First-principles data

DD-PBE0 on HSE06 geometries gives the Si_La-Y_La complex in A-type La₂O₃ (charge 0, spin 1/2, about Cs symmetry, nucleus: La with 7 O at 2.37 to 2.75 Å, 7.0 Å from the atom with the most spin) (remark: this charge is never the stable one; the isotropic part lacks core polarization) an isotropic hyperfine constant a_iso of ¹³⁹La of 12.4 MHz and an anisotropic ¹³⁹La hyperfine coupling constant b (A∥ = a + 2b) of -0.27 MHz.